{"compound": "RhSn4", "space_group": "I41/acd", "system": "r2SCAN structure", "method": "r²SCAN", "ballistic conductance per unit area across the (001) plane [×10¹⁵ S/m²]": 0.284, "ballistic conductance per unit area across the (100) plane [×10¹⁵ S/m²]": 0.335, "ballistic conductance per unit area across the (110) plane [×10¹⁵ S/m²]": 0.352, "ballistic conductance per unit area across the (101) plane [×10¹⁵ S/m²]": 0.341, "ballistic conductance per unit area across the (111) plane [×10¹⁵ S/m²]": 0.353}
{"compound": "TiNi2Cu", "space_group": "Pmmn, no. 59", "system": "axes labelled so that a is shorter than b", "method": "TASK", "remark": "not checked against measurements", "ballistic conductance per unit area across the (111) plane [×10¹⁵ S/m²]": 0.629, "orientation-averaged ballistic conductance per unit area [×10¹⁵ S/m²]": 0.636}
{"compound": "hcp Os", "method": "r²SCAN", "remark": "not checked against measurements", "ballistic conductance per unit area across the (0001) plane [×10¹⁵ S/m²]": 1.43, "ballistic conductance per unit area across the (10-10) plane [×10¹⁵ S/m²]": 1.12, "ballistic conductance per unit area across the (11-20) plane [×10¹⁵ S/m²]": 1.17, "ballistic conductance per unit area across the (10-11) plane [×10¹⁵ S/m²]": 1.33, "orientation-averaged ballistic conductance per unit area [×10¹⁵ S/m²]": 1.34}
{"compound": "La3Pt4Zn4", "space_group": "Immm", "system": "r2SCAN structure, axes a < b < c", "method": "PBEsol", "ballistic conductance per unit area across the (001) plane [×10¹⁵ S/m²]": 0.302, "ballistic conductance per unit area across the (100) plane [×10¹⁵ S/m²]": 0.482, "ballistic conductance per unit area across the (010) plane [×10¹⁵ S/m²]": 0.403, "ballistic conductance per unit area across the (110) plane [×10¹⁵ S/m²]": 0.478, "ballistic conductance per unit area across the (101) plane [×10¹⁵ S/m²]": 0.474, "ballistic conductance per unit area across the (011) plane [×10¹⁵ S/m²]": 0.381}
{"compound": "Ca2Rh5B4", "space_group": "Fmmm", "system": "r2SCAN structure, axes a < b < c", "method": "PBEsol", "ballistic conductance per unit area across the (111) plane [×10¹⁵ S/m²]": 0.419}
{"compound": "ZrMoSi", "space_group": "Pnma", "system": "r2SCAN structure, axes b < a < c", "method": "HSE06", "ballistic conductance per unit area across the (111) plane [×10¹⁵ S/m²]": 0.283}
{"compound": "Lu8Te", "space_group": "P-62m, no. 189", "system": "r2SCAN lattice parameters and atomic positions", "method": "r²SCAN", "ballistic conductance per unit area across the (0001) plane [×10¹⁵ S/m²]": 0.527, "ballistic conductance per unit area across the (10-10) plane [×10¹⁵ S/m²]": 0.208, "ballistic conductance per unit area across the (11-20) plane [×10¹⁵ S/m²]": 0.208, "ballistic conductance per unit area across the (10-11) plane [×10¹⁵ S/m²]": 0.488}
{"compound": "BaNi2P2", "space_group": "I4/mmm, no. 139", "system": "r2SCAN lattice parameters and atomic positions", "method": "r2SCAN+SOC", "ballistic conductance per unit area across the (001) plane [×10¹⁵ S/m²]": 0.364, "ballistic conductance per unit area across the (100) plane [×10¹⁵ S/m²]": 0.822, "ballistic conductance per unit area across the (110) plane [×10¹⁵ S/m²]": 0.820, "ballistic conductance per unit area across the (101) plane [×10¹⁵ S/m²]": 0.799, "ballistic conductance per unit area across the (111) plane [×10¹⁵ S/m²]": 0.808}
{"compound": "MoPt2", "space_group": "Immm, no. 71", "method": "RPBE", "remark": "not checked against measurements; the lattice has imaginary phonons at 295 K in one or more functionals", "ballistic conductance per unit area across the (001) plane [×10¹⁵ S/m²]": 0.601, "ballistic conductance per unit area across the (100) plane [×10¹⁵ S/m²]": 1.20, "ballistic conductance per unit area across the (010) plane [×10¹⁵ S/m²]": 0.748, "ballistic conductance per unit area across the (110) plane [×10¹⁵ S/m²]": 1.06, "ballistic conductance per unit area across the (101) plane [×10¹⁵ S/m²]": 1.16, "ballistic conductance per unit area across the (011) plane [×10¹⁵ S/m²]": 0.720}
{"compound": "CaAg2Ge2", "space_group": "I4/mmm, no. 139", "method": "HSE06", "remark": "not checked against measurements", "ballistic conductance per unit area across the (001) plane [×10¹⁵ S/m²]": 0.552, "ballistic conductance per unit area across the (100) plane [×10¹⁵ S/m²]": 0.421, "ballistic conductance per unit area across the (110) plane [×10¹⁵ S/m²]": 0.442, "ballistic conductance per unit area across the (101) plane [×10¹⁵ S/m²]": 0.449, "ballistic conductance per unit area across the (111) plane [×10¹⁵ S/m²]": 0.446, "orientation-averaged ballistic conductance per unit area [×10¹⁵ S/m²]": 0.477}
{"compound": "FeSi-type RhSn", "system": "r2SCAN lattice parameters and atomic positions", "method": "r2SCAN+SOC", "ballistic conductance per unit area across the (001) plane [×10¹⁵ S/m²]": 0.151, "ballistic conductance per unit area across the (110) plane [×10¹⁵ S/m²]": 0.154, "ballistic conductance per unit area across the (111) plane [×10¹⁵ S/m²]": 0.155}
{"compound": "LuNiC2", "space_group": "Amm2, no. 38", "method": "TASK", "remark": "not checked against measurements; the lattice has imaginary phonons at 295 K in one or more functionals", "ballistic conductance per unit area across the (001) plane [×10¹⁵ S/m²]": 0.169, "ballistic conductance per unit area across the (100) plane [×10¹⁵ S/m²]": 0.585, "ballistic conductance per unit area across the (010) plane [×10¹⁵ S/m²]": 0.278, "ballistic conductance per unit area across the (110) plane [×10¹⁵ S/m²]": 0.474, "ballistic conductance per unit area across the (101) plane [×10¹⁵ S/m²]": 0.513, "ballistic conductance per unit area across the (011) plane [×10¹⁵ S/m²]": 0.246}
{"compound": "Y2Rh3Ge", "space_group": "R-3m, no. 166", "system": "r2SCAN lattice parameters and atomic positions", "method": "r²SCAN", "ballistic conductance per unit area across the (0001) plane [×10¹⁵ S/m²]": 0.753, "ballistic conductance per unit area across the (10-10) plane [×10¹⁵ S/m²]": 0.438, "ballistic conductance per unit area across the (11-20) plane [×10¹⁵ S/m²]": 0.423, "ballistic conductance per unit area across the (10-11) plane [×10¹⁵ S/m²]": 0.495}
{"compound": "CaBe2Ge2", "space_group": "P4/nmm, no. 129", "system": "r2SCAN lattice parameters and atomic positions", "method": "r2SCAN+SOC", "ballistic conductance per unit area across the (001) plane [×10¹⁵ S/m²]": 0.106, "ballistic conductance per unit area across the (100) plane [×10¹⁵ S/m²]": 0.461, "ballistic conductance per unit area across the (110) plane [×10¹⁵ S/m²]": 0.410, "ballistic conductance per unit area across the (101) plane [×10¹⁵ S/m²]": 0.428, "ballistic conductance per unit area across the (111) plane [×10¹⁵ S/m²]": 0.396}
{"compound": "ScGe2", "space_group": "Cmcm, no. 63", "system": "DFT-r2SCAN optimised structure, c_0 < a_0 < b_0", "method": "r2SCAN+SOC", "ballistic conductance per unit area across the (111) plane [×10¹⁵ S/m²]": 0.623}
{"compound": "hcp Pb", "space_group": "P63/mmc, no. 194", "system": "r2SCAN lattice parameters and atomic positions", "method": "HSE06", "ballistic conductance per unit area across the (0001) plane [×10¹⁵ S/m²]": 0.899, "ballistic conductance per unit area across the (10-10) plane [×10¹⁵ S/m²]": 0.835, "ballistic conductance per unit area across the (11-20) plane [×10¹⁵ S/m²]": 0.808, "ballistic conductance per unit area across the (10-11) plane [×10¹⁵ S/m²]": 0.886}
{"compound": "SrNiGe2", "space_group": "Cmcm", "system": "r2SCAN structure, axes c < a < b", "method": "r²SCAN", "ballistic conductance per unit area across the (111) plane [×10¹⁵ S/m²]": 0.603}
{"compound": "CsCu4Se3", "space_group": "P4/mmm, no. 123", "system": "r2SCAN lattice parameters and atomic positions", "method": "HSE06", "ballistic conductance per unit area across the (001) plane [×10¹⁵ S/m²]": 0.0720, "ballistic conductance per unit area across the (100) plane [×10¹⁵ S/m²]": 0.274, "ballistic conductance per unit area across the (110) plane [×10¹⁵ S/m²]": 0.269, "ballistic conductance per unit area across the (101) plane [×10¹⁵ S/m²]": 0.261, "ballistic conductance per unit area across the (111) plane [×10¹⁵ S/m²]": 0.262}
{"compound": "C14 Cu2Cd", "method": "LAK", "remark": "not checked against measurements", "ballistic conductance per unit area across the (0001) plane [×10¹⁵ S/m²]": 0.686, "ballistic conductance per unit area across the (10-10) plane [×10¹⁵ S/m²]": 0.789, "ballistic conductance per unit area across the (11-20) plane [×10¹⁵ S/m²]": 0.818, "ballistic conductance per unit area across the (10-11) plane [×10¹⁵ S/m²]": 0.780, "orientation-averaged ballistic conductance per unit area [×10¹⁵ S/m²]": 0.777}
{"compound": "ZrAl3-type Pd3Tl", "space_group": "I4/mmm", "system": "r2SCAN structure", "method": "r2SCAN+SOC", "ballistic conductance per unit area across the (001) plane [×10¹⁵ S/m²]": 0.182, "ballistic conductance per unit area across the (100) plane [×10¹⁵ S/m²]": 0.205, "ballistic conductance per unit area across the (110) plane [×10¹⁵ S/m²]": 0.197, "ballistic conductance per unit area across the (101) plane [×10¹⁵ S/m²]": 0.202, "ballistic conductance per unit area across the (111) plane [×10¹⁵ S/m²]": 0.199}
{"compound": "MgAl2Si2", "space_group": "P-3m1, no. 164", "system": "r2SCAN lattice parameters and atomic positions", "method": "r²SCAN", "ballistic conductance per unit area across the (0001) plane [×10¹⁵ S/m²]": 0.114, "ballistic conductance per unit area across the (10-10) plane [×10¹⁵ S/m²]": 0.105, "ballistic conductance per unit area across the (11-20) plane [×10¹⁵ S/m²]": 0.105, "ballistic conductance per unit area across the (10-11) plane [×10¹⁵ S/m²]": 0.109}
{"compound": "Lu3Ni2Ge3", "space_group": "Cmcm, no. 63", "system": "relaxed using the r2SCAN functional, a the shortest axis and c the longest", "method": "HSE06", "ballistic conductance per unit area across the (001) plane [×10¹⁵ S/m²]": 0.202, "ballistic conductance per unit area across the (100) plane [×10¹⁵ S/m²]": 0.318, "ballistic conductance per unit area across the (010) plane [×10¹⁵ S/m²]": 0.244, "ballistic conductance per unit area across the (110) plane [×10¹⁵ S/m²]": 0.305, "ballistic conductance per unit area across the (101) plane [×10¹⁵ S/m²]": 0.308, "ballistic conductance per unit area across the (011) plane [×10¹⁵ S/m²]": 0.228}
{"compound": "SrMgIn3", "space_group": "I-4m2, no. 119", "system": "r2SCAN lattice parameters and atomic positions", "method": "r²SCAN", "ballistic conductance per unit area across the (001) plane [×10¹⁵ S/m²]": 0.217, "ballistic conductance per unit area across the (100) plane [×10¹⁵ S/m²]": 0.322, "ballistic conductance per unit area across the (110) plane [×10¹⁵ S/m²]": 0.352, "ballistic conductance per unit area across the (101) plane [×10¹⁵ S/m²]": 0.312, "ballistic conductance per unit area across the (111) plane [×10¹⁵ S/m²]": 0.343}
{"compound": "Rh2Ge", "space_group": "Pnma, no. 62", "system": "relaxed using the r2SCAN functional, b the shortest axis and c the longest", "method": "LAK", "ballistic conductance per unit area across the (111) plane [×10¹⁵ S/m²]": 0.496}
{"compound": "cubic Laves phase HfW2", "system": "r2SCAN lattice parameters and atomic positions", "method": "LAK", "ballistic conductance per unit area across the (001) plane [×10¹⁵ S/m²]": 0.419, "ballistic conductance per unit area across the (110) plane [×10¹⁵ S/m²]": 0.430, "ballistic conductance per unit area across the (111) plane [×10¹⁵ S/m²]": 0.432}
{"compound": "Li7Ge2", "space_group": "Cmmm, no. 65", "system": "DFT-r2SCAN optimised structure, c_0 < a_0 < b_0", "method": "r2SCAN+SOC", "ballistic conductance per unit area across the (111) plane [×10¹⁵ S/m²]": 0.204}
{"compound": "SrSn3", "space_group": "R-3m, no. 166", "system": "r2SCAN lattice parameters and atomic positions", "method": "HSE06", "ballistic conductance per unit area across the (0001) plane [×10¹⁵ S/m²]": 0.278, "ballistic conductance per unit area across the (10-10) plane [×10¹⁵ S/m²]": 0.257, "ballistic conductance per unit area across the (11-20) plane [×10¹⁵ S/m²]": 0.262, "ballistic conductance per unit area across the (10-11) plane [×10¹⁵ S/m²]": 0.258}
{"compound": "Ti2Sn3", "space_group": "Cmce, no. 64", "system": "crystal structure from r2SCAN, cell edges a, c, b in order of increasing length", "method": "r2SCAN+SOC", "ballistic conductance per unit area across the (111) plane [×10¹⁵ S/m²]": 0.235}
{"compound": "YMgAl", "space_group": "P-62m", "system": "r2SCAN structure", "method": "r2SCAN+SOC", "ballistic conductance per unit area across the (0001) plane [×10¹⁵ S/m²]": 0.150, "ballistic conductance per unit area across the (10-10) plane [×10¹⁵ S/m²]": 0.0842, "ballistic conductance per unit area across the (11-20) plane [×10¹⁵ S/m²]": 0.0812, "ballistic conductance per unit area across the (10-11) plane [×10¹⁵ S/m²]": 0.135}
{"compound": "CaCu4In", "space_group": "F-43m", "system": "r2SCAN structure", "method": "LAK", "ballistic conductance per unit area across the (001) plane [×10¹⁵ S/m²]": 0.591, "ballistic conductance per unit area across the (110) plane [×10¹⁵ S/m²]": 0.645, "ballistic conductance per unit area across the (111) plane [×10¹⁵ S/m²]": 0.638}
{"compound": "LuRhSn", "space_group": "P-62m, no. 189", "system": "r2SCAN lattice parameters and atomic positions", "method": "LAK", "ballistic conductance per unit area across the (0001) plane [×10¹⁵ S/m²]": 0.479, "ballistic conductance per unit area across the (10-10) plane [×10¹⁵ S/m²]": 0.366, "ballistic conductance per unit area across the (11-20) plane [×10¹⁵ S/m²]": 0.366, "ballistic conductance per unit area across the (10-11) plane [×10¹⁵ S/m²]": 0.480}
{"compound": "Ba7Al4Ge9", "space_group": "Fmm2, no. 42", "system": "DFT-r2SCAN optimised structure, c_0 < a_0 < b_0", "method": "r2SCAN+SOC", "ballistic conductance per unit area across the (111) plane [×10¹⁵ S/m²]": 0.144}